compound; symmetry; case; functional; remark; result; measured
Mg₃SeS₂; Immm, No. 71; -; HSE06 with spin-orbit coupling where it matters, at 300 K; -; HSE06 density-of-states hole mass m_dh 1.82 m₀; -
Cu15TaNb4S20; R3m; (11-20) surface; DFT (r2SCAN); -; surface energy σ 0.7 J/m2; -
Cs₂SiF₆; Fm3̄m, No. 225; (331) slab; r²SCAN+rVV10; -; surface energy σ 0.2 J/m2; -
scandium hafnium nitride ScHf₄N₄; C2/m, No. 12; -; DFT (r2SCAN); -; cell volume per atom 13 Å^3/atom; -
K2Ca3Pt9P7; P-6; -; r²SCAN+rVV10; -; net magnetic moment μ 0.0 μ_B/atom; -
LaTmO₂Te; I4mm, No. 107; -; DFT (r2SCAN); -; E_hull (compound itself excluded from the hull) 39 meV atom⁻¹; -
sodium scandium titanium nitride NaScTi₆N₈; Fm3̄m, No. 225; -; DFT (r2SCAN); -; cell volume per atom 10 Å^3/atom; -
Rh-Au-In compound RhAuIn₂; P2₁, No. 4; -; DFT (r2SCAN); -; "density ρ 11.96 g/cm^3; cohesive energy per atom 3.73 eV/atom; density of states at the Fermi level 0.314 per eV per atom"; -
YAgF4; Cm; -; DFT (r2SCAN); -; "energy of the self-trapped hole level above the valence band maximum 3.20 eV; E_ST(h⁺) 1.47 eV"; -
InSbSe; Pm; -; r²SCAN+rVV10; -; formation energy from the elements -0.4 eV/atom; -
TiGe₂O₆; Pnnm, No. 58; (310) slab; DFT (r2SCAN); -; surface energy σ 1.0 J/m2; -
Yb-Ga compound YbGa₃; P6₃/mmc, No. 194; -; DFT (r2SCAN); -; bulk modulus 54 GPa; -
hafnium zirconium oxide HfZrO₄; I4̄m2, No. 119; (100) slab; DFT (r2SCAN); on (100), next to Hf and O; "r²SCAN barrier height E_b for dissociative chemisorption of gaseous H₂ 0.77 eV; ΔE‡_diss(H₂*, r²SCAN) 0.90 eV; r2SCAN transition-state energy for H₂ dissociation 0.77 eV"; -
Al3AsS3; Cmc21; -; r²SCAN+rVV10; -; formation energy from the elements -1.0 eV/atom; -
BaLuHO2; P1; -; DFT (r2SCAN); -; net magnetic moment μ 0.0 μ_B/atom; -
Ca₁₅Mg₆Sb₄As₂S₁₂; C2/m, No. 12; (102) slab; r²SCAN+rVV10; -; surface energy σ 0.7 J/m2; -
zirconium thallium boride Zr₃Tl₂B₄; R3̄m, No. 166; -; DFT (r2SCAN); -; formation energy from the elements -0.6 eV/atom; -
calcium lead magnesium telluride CaPbMg₁₄Te₁₆; P4̄m2, No. 115; -; G0W0 with spin-orbit coupling; -; calculated band-gap energy 2.4 eV; -
Zr3AlGe2Si3; Cmcm; (001) surface; DFT (r2SCAN); -; work function φ 4.2 eV; -
Na₇GdBe₈GaO₄(AsO₄)₇; C2, No. 5; -; DFT (r2SCAN); -; formation energy from the elements -2.2 eV/atom; -
rubidium barium titanium oxide Rb₂Ba₄Ti₂O₉; I4/m, No. 87; -; DFT (r2SCAN); -; "shear modulus G 27 GPa; E 70 GPa"; -
zirconium rhodium silicide Zr₃Rh₄Si₄; Immm, No. 71; -; DFT (r2SCAN); -; "density ρ 7.71 g/cm^3; E_hull (compound itself excluded from the hull) 14 meV atom⁻¹; cohesive energy per atom 6.32 eV/atom; density of states at the Fermi level 0.51 per eV per atom"; -
Ba-Be compound BaBe₁₃; Fm3̄c, No. 226; face: (1 0 0); DFT (r2SCAN); -; A({100})/A_total from the Wulff construction 68 %; -
Ti(PO₃NH₃)(PO₄); P3, No. 143; -; r²SCAN+D4; -; bulk modulus 37 GPa; -
potassium tin antimonide KSn₂Sb₂; C2/m, No. 12; -; r²SCAN+rVV10; -; cell volume per atom 33 Å^3/atom; -
Mg₅Zn₁₄ScO(OH)₂₀F₁₉; P1, No. 1; -; derived from HSE06, and from the study of self-trapping (r²SCAN, with the carrier's self-interaction removed), with any spin-orbit correction; -; calculated conduction band minimum relative to the small hole polaron level, with any spin-orbit correction to E_g 2.45 eV; -
calcium nitride Ca₃N₂; P1̄, No. 2; -; DFT (r2SCAN); -; calculated band-gap energy 0.6 eV; Ca3N2 (α, anti-bixbyite, Ia-3): band gap 1.55 eV
zinc-blende GaP; F-43m; -; r²SCAN+rVV10; -; bulk modulus 90 GPa; bulk modulus 87.4 GPa (zincblende, EXAFS)
technetium phosphide Tc₂P; Pnma, No. 62; (101) slab; DFT (r2SCAN); on (101), with the saddle 0.19 eV below the gas; r²SCAN barrier height E_b for dissociative chemisorption of gaseous H₂O 0.00 eV; -
Zn₆GaHfTiO₄N₅; Cc, No. 9; (010) slab; DFT (r2SCAN); on (010), C next to Hf, H to O; r2SCAN energy of CH₄ fragments coadsorbed on neighboring sites -0.46 eV; -
indium aluminum antimonide In₂AlSb₃; I4̄m2, No. 119; -; r²SCAN+rVV10; -; net magnetic moment μ 0.0 μ_B/atom; -
palladium hafnium telluride PdHf₂Te₄; P3m1, No. 156; -; r²SCAN+rVV10; -; cell volume per atom 28 Å^3/atom; -